r²SCAN run on Sc4Ni2Cu (R-3m, #166) finished: Drude plasma energy ħΩ_p = 3.59 eV, Fermi-surface rms average of v_F = 3.52 ×10⁵ m/s, ρλ = 14.1 ×10⁻¹⁶ Ω m², minimum unscreened plasma frequency = 3.54 eV, maximum Drude plasma frequency = 3.68 eV, product of resistivity and electron mean free path along the most favourable axis = 13.1 ×10⁻¹⁶ Ω m²